First-principles data

inverse spinel Zn2SnO4 [Imma] was studied in r2SCAN meta-GGA, where its κL along a at 300 K (BTE, r2SCAN) equals 12.06 W/m·K, its b-axis κl at T = 300 K obtained by solving the BTE with the r²SCAN functional equals 14.96 W/m·K, its κL,c(300 K) from DFT (r2SCAN) + phonon BTE equals 11.42 W/m·K, its thermal-conductivity-weighted median phonon mean free path at 300 K from r2SCAN BTE calculations equals 139.7 nm, its mean κ_lat at 300 K with no phonon–isotope scattering (r2SCAN phonon BTE) equals 13.05 W/m·K and its r2SCAN BTE 4ph share of heat-carrying phonon scattering at T = 300 K equals 6.9 %.

Within Meep, on r²SCAN, B8 beryllium telluride is found to have a dense-line contrast of the mask of 90.9 % and a mask ΔBF between two pitches of 12.0 nm.

Within r2SCAN meta-GGA, Mn₂La₂Si₂N [C2/m, #12] is found to have a V/N of 18.8 Å³/atom.

intermetallic BaBi₂ [Cmcm, #63] was studied in r²SCAN+rVV10, where its spin polarization of the current (negative for minority spin) equals 0.00 %, its root mean square Fermi velocity equals 8.96 10⁵ m/s, its lowest Drude plasma frequency in any crystal direction equals 0.90 eV, its bulk resistivity times mean free path, ρ0λ equals 33.7 10⁻¹⁶ Ω m², its minimum ρλ over the transport axes equals 20.5 10⁻¹⁶ Ω m² and its product of bulk resistivity and mean free path along the least favourable axis equals 289.0 10⁻¹⁶ Ω m².

intermetallic Sc₄CoZn₃ [P4/mmm, #123] was studied in r2SCAN meta-GGA, where its theoretical density equals 5.08 g/cm^3, its energy relative to competing phases equals 3 meV atom⁻¹, its atomisation energy per atom equals 3.55 eV atom⁻¹ and its electronic DOS g(EF) equals 0.59 per eV per atom.

Within r2SCAN meta-GGA, PrGeSi [I4₁md, #109] (remark: 4f moments left out) is found to have a magnetic moment per atom of 0.00 Bohr magnetons per atom.

CdBeS2 [I-42d] was studied in derived from AMSET without the carriers' screening of phonons (r²SCAN's bands fitted to HSE06's, with spin-orbit coupling), and from the phonons' Boltzmann equation (r²SCAN), where its figure of merit zT at 900 K and optimal electron doping, with κl scaled from its 300 K value equals 0.118.

Mg₂K₂Si₂O₇ [P-31m, #162] was studied in r2SCAN meta-GGA, where its formation enthalpy equals -2.83 eV atom⁻¹.

barium cadmium selenide (BaCdSe₂) [Pnma, #62] was studied in HSE06 hybrid DFT, where its computed energy band gap equals 2.07 eV.

Within Boltzmann equation in r²SCAN+U, sarcopside-type nickel phosphate (remark: without scattering by spins) is found to have a κL,max/κL,min at 300 K from the r²SCAN+U phonon BTE of 1.68, a lattice thermal conductivity along the least conductive direction at 300 K (BTE, r2SCAN+U) of 6.10 W/m·K, an average lattice thermal conductivity at 300 K from the Boltzmann transport equation with r2SCAN+U of 8.43 W/m·K and a r2SCAN+U direction-averaged lattice thermal conductivity κL for 20 nm grains at 300 K of 3.1 W/m·K.

Sc7Ga2Te2 [C2/m] was studied in DFT (PBEsol), where its V/N equals 21.9 Å³/atom.

Within Boltzmann equation in r²SCAN+rVV10, Cd₅Te₄S [R3m, #160] is found to have a wave-like tunneling fraction of the lattice thermal conductivity at 300 K from the Boltzmann transport equation with r2SCAN of 4.00 %, a r2SCAN Boltzmann-transport lattice thermal conductivity anisotropy (highest/lowest direction) at 300 K of 1.13, a κ_lat along the lowest-conductivity axis (T = 300 K, BTE, r²SCAN) of 2.80 W/m·K, a mean phonon Γ/ω at 300 K (r2SCAN BTE) of 3.00 % and a direction-averaged lattice thermal conductivity κL at 300 K from dispersion-corrected r2SCAN of 3 W/m·K.

Within strained cells' levels (r²SCAN, without spin-orbit coupling), silver metagermanate [P2₁2₁2₁, #19] is found to have a deformation potential E_def of the valence band of 4.3 eV.

GaInCuAgTe₄ [I-4, #82] was studied in strained cells' stresses (r²SCAN), where its longitudinal (P-wave) modulus fed into AMSET equals 74 GPa.

Within r²SCAN+U, MnTiO4 [P21/c] is found to have a theoretical density of 4.68 g/cm^3 and an energy relative to competing phases of 18 meV atom⁻¹.

cesium zinc sulfide (Cs₂Zn₃S₄) [Ibam, #72] was studied in DD-r²SCANH with spin-orbit coupling, where its computed energy band gap equals 4.88 eV.

AlBiSeCl₄ [I-4, #82] was studied in AMSET (on r²SCAN's bands), where its electron mobility in the photodiode equals 0.3 cm2/V·s and its μh (photodiode) equals 0.1 cm2/V·s.

The (0 0 1) surface plane of orthorhombic inverse perovskite Ca₃SiO [Pnma, #62] was studied in r2SCAN meta-GGA, where its IP equals 1.93 eV.

Within r2SCAN meta-GGA, the (0 0 1) surface plane of intermetallic Li₆Au [Cmcm, #63] is found to have a work function of 2.71 eV.

Within HSE06 hybrid DFT, indium tin telluride (In₂SnTe) [I-42d, #122] (temperature: 300) is found to have a four-phonon scattering rate normalized to the total rate for heat-carrying phonons at 300 K (BTE at the HSE06 level) of 17.4 % and a Λ at κ_cum/κL = 0.5 (HSE06 phonon BTE, 300 K) of 79.3 nm.

The (31-42) surface plane of yttrium ruthenium oxide (Y₃RuO₆) [R-3, #148] was studied in r2SCAN meta-GGA (remark: may be polar), where its surface energy per unit area equals 1.38 J/m^2.

Within phonons alone in r²SCAN, at 300 K, LaCoSiN [P4/nmm] is found to have a r2SCAN electron mean free path at 300 K, including any spin-orbit correction of 5.7 nm and a phonon contribution to the electrical resistivity at 300 K of 36.54 μΩ-cm.

SrV4O9 [P4/n] (temperature: 600) was studied in HSE06 hybrid DFT, where its four-phonon scattering rate normalized to the total rate for heat-carrying phonons at 600 K (BTE at the HSE06 level) equals 12.7 % and its Λ at κ_cum/κL = 0.5 (HSE06 phonon BTE, 600 K) equals 19.1 nm.

BeGeAsP [Cc] was studied in Boltzmann equation in r²SCAN, where its wave-like tunneling fraction of the lattice thermal conductivity at 300 K calculated with r2SCAN equals 0.10 %, its r2SCAN Boltzmann-transport lattice thermal conductivity anisotropy (highest/lowest direction) at 300 K equals 1.10, its κ_lat along the lowest-conductivity axis (T = 300 K, BTE, r²SCAN) equals 46.07 W/m·K, its mean phonon Γ/ω (r2SCAN, 300 K) equals 0.3 % and its r2SCAN BTE lattice thermal conductivity at 300 K, averaged over x, y and z equals 47.66 W/m·K.

Li2ZnGeO4 [Pc] was studied in r2SCAN meta-GGA, where its κL along a at 300 K (BTE, r2SCAN) equals 15.22 W/m·K, its b-axis κl at T = 300 K obtained by solving the BTE with the r²SCAN functional equals 13.05 W/m·K, its κL,c(300 K) from DFT (r2SCAN) + phonon BTE equals 13.18 W/m·K, its thermal-conductivity-weighted median phonon mean free path at 300 K from r2SCAN BTE calculations equals 110.7 nm, its mean κ_lat at 300 K with no phonon–isotope scattering (r2SCAN phonon BTE) equals 14.03 W/m·K and its r2SCAN BTE 4ph share of heat-carrying phonon scattering at T = 300 K equals 4.0 %.

Within r2SCAN meta-GGA, magnesium zinc selenide (Mg₃ZnSe₄) [I-42m, #121] is found to have a computed energy band gap of 2.91 eV.

Within r2SCAN meta-GGA, lithium scandium vanadium oxide (LiScVO₄) [Imma, #74] is found to have a V/N of 11.0 Å³/atom.

Within G0W0@r²SCAN (with r²SCAN's spin-orbit coupling added), magnesium cadmium selenide (Mg₃CdSe₄) [Pmn2₁, #31] is found to have a computed Eg^dir (G0W0+SOC) of 3.76 eV and a computed energy difference between the lowest direct and fundamental quasiparticle gaps (G₀W₀ including spin–orbit coupling) of 0.00 eV.

HfZrN [P3m1] was studied in r2SCAN meta-GGA, where its formation enthalpy equals -1.35 eV atom⁻¹.

Within HSE06 hybrid DFT, lithium antimonate [R3c, #161] is found to have a computed direct band gap of 3.98 eV, a computed band gap including spin-orbit coupling of 3.88 eV, a theoretical density of 5.77 g/cm^3 and an energy relative to competing phases of 27 meV atom⁻¹.

barium beryllium oxide (BaBe₃O₄) [P-62c, #190] was studied in r2SCAN meta-GGA, where its magnetic moment per atom equals 0.00 Bohr magnetons per atom.

intermetallic Ti₂Ta₂In [I4/mmm, #139] was studied in r2SCAN meta-GGA, where its formation enthalpy equals -0.15 eV atom⁻¹.